Calculated properties

formula	symmetry	system	theory	result	experiment
Cd₃Te₂S	P3m1	-	G0W0@r2SCAN (with r2SCAN's spin-orbit coupling added)	theoretical lowest direct G₀W₀ quasiparticle gap including SOC 0.96 eV; theoretical minimum direct gap minus fundamental gap from G0W0 with spin-orbit coupling 0.00 eV	-
ordered GaSb₀.₂₅As₀.₇₅	P4̄3m	-	HSE06	theoretical direct band gap 0.83 eV	GaSb0.25As0.75 (alloy, F-43m): band gap = 1.08 eV (film, 300 K, photoemission)
L12 Cu3Au	Pm-3m	(111) surface	r2SCAN	surface energy 1.33 J m-2	-
Ag₂AlBSe₄	I4̄	-	r2SCAN	theoretical E_g 1.80 eV	-